## the transition state of the gas-phase ligand exchange HfHI3 + SiH4 → HfH2I2 + SiH3I, singlet path
ωB97X-D3(BJ) results
magnitude of the imaginary vibrational frequency: 194 cm⁻¹
length of the additional Hf-Si bond between the two reactants: 2.77 Å
Mayer bond index of the additional Hf–Si bond joining the two reactants: 0.39
length of the additional Hf-H bond between the two reactants: 2.18 Å
Mayer bond index of the additional Hf–H bond joining the two reactants: 0.20
sum of Hirshfeld atomic charges Σq over the fragment from reactant 1: -0.03 e

## amorphous In-Ga-Zn-O (In:Ga:Zn = 2:1:2), O atom (bonded to 2 In, 1 Ga and 1 Zn; 3.25 Å from the defect) at interstitial H (charge -1; as a hydroxyl; nearest metals Zn at 2.4 Å, Zn at 2.5 Å, In at 2.7 Å, In at 2.9 Å and In at 3.0 Å)
r²SCAN results
remark: not checked against measurements; a learned potential made the glass; it may ionize in a larger cell; metals trap two of the electrons, and in HSE06 such forms are almost never as stable as charge +1; includes a lasting rearrangement of the glass; without the cell's charged background, about 0.2 eV higher per unit of positive charge; with the core hole its sign may differ
initial-state ΔBE(O 1s) vs. the O mean in the defect-free film: -0.61 eV
defect-induced initial-state shift in the O 1s binding energy of the same atom: 0.03 eV

## gas-phase ligand-exchange reaction SiH2(CH3)2 + BH3 → SiH3CH3 + BH2CH3
transition-state theory with Eckart tunneling on PBE0-D3(BJ)//ωB97X-D3(BJ) results
remark: not checked against measurements
log10 of the bimolecular rate constant in cm³/(molecule·s) at 100 °C (high-pressure limit): -18.5
log10 of the bimolecular rate constant in cm³/(molecule·s) at 200 °C (high-pressure limit): -17.4
log10 of the bimolecular rate constant in cm³/(molecule·s) at 300 °C (high-pressure limit): -16.7
log10 of the bimolecular rate constant in cm³/(molecule·s) at 400 °C (high-pressure limit): -16.2

## V2N [No. 162], migration of the Ta interstitial
r²SCAN results
QTAIM charge of Ta in the ground-state configuration: 0.93 e
μ(Ta) in the lowest-energy state: 0 Bohr magnetons
defect relaxation volume in the ground state: 17.7 Å3
minimum Ta-N distance in the ground state: 2.07 Å

## a single Ga adatom on Cu(111)
r²SCAN+rVV10 results
dTS(ad–Cu), shortest, lowest-barrier hop: 2.40 Å
saddle-point height over the outermost atom of the clean surface, lowest-energy hopping path: 1.97 Å
atoms-in-molecules (AIM) charge at the saddle point of the minimum-barrier hop: 0.32 e
magnitude of the Hirshfeld atomic spin population N↑ − N↓ of the adatom at the easiest hop's saddle point: 0.00 Bohr magnetons

## ZnSe, Er-on-Zn substitution
r²SCAN with HSE06 band edges results
remark: this method missed its lab check
maximum stable charge state: 1 e
lowest stable charge state q: 0.00 e

## amorphous SiBCN with 8% H (modelled as Si28B24N54C8H10), reaction Si-C + CH3OH → Si-OCH3 + H-C of one molecule with one Si-C bond, at one 1.82 Å bond picked for a low transition state, with the attacked Si bonded to 3 N and 1 C, and the leaving C to 1 B and 2 Si at angles of 106° and 133° to the bond
transition-state theory on r²SCAN+rVV10 results
remark: not checked against measurements; the glass is a bond-switching model; other bonds change too; the attacked bond doesn't fully break; no tunnelling or back reaction
log10 prefactor (s⁻¹, incl. ZPE term, 25 °C): 14.2
log10 prefactor (s⁻¹, incl. ZPE term, 400 °C): 13.0
log10 prefactor (s⁻¹, incl. ZPE term, 900 °C): 12.6

## tetragonal SrTiO3(001) surface with SrO termination, bare to begin with, plus 9.9 adsorbed HCl per nm², removal of one surface atom as SrCl2(g), periodic surface cell, 1.21 nm² in area
r²SCAN+rVV10 results
remark: not checked against measurements; a rebuilt layer, which a real surface needn't reach; an upper bound
E_rem, lowest value among the sites found, any ligands sourced from the surface: 3.43 eV